First-principles data

formula & symmetry & method & formation energy [eV per atom] \\
\hline
ZrHf$_{2}$PtS$_{8}$ & P3m1 & r2SCAN+rVV10 & -1.53 \\
Au$_{4}$In$_{3}$Sn$_{3}$Sb$_{2}$ & R3m & HSE & -0.09 \\